Simulation summary

Compound	Space group	Case	Functional	Remark	⁷³Ge isotropic HF parameter a [MHz]	⁷³Ge anisotropic hf coupling A_aniso (A∥ = A_iso + 2A_aniso) [MHz]
diamond-cubic germanium	Fd-3m, cubic	complex of substitutional N and substitutional Ga (N_Ge–Ga_Ge), at the measured lattice, charge -1, spin 1/2, about C3v symmetry, nucleus: Ge with 4 Ge at 2.45 to 2.47 Å, 6.36 Å from the atom with the most spin, mean of 6 alike	r2SCAN on HSE06 geometries	the cell is far too small for this state; sensitive to the k-mesh; the isotropic part lacks core polarization	-16.7	-0.45
rutile germanium(IV) oxide	P4_2/mnm, tetragonal	complex of a vacant O site and a substitutional N impurity at the O site (Va_O–N_O), charge 0, spin 1/2, about C2v symmetry, nucleus: Ge with 1 N at 1.80 Å and 4 O at 1.82 to 1.93 Å, 3.65 Å from the atom with the most spin, mean of 2 alike	DD-PBE0 on HSE06 geometries	this charge is never the stable one; the isotropic part lacks core polarization	-65.1	-3.97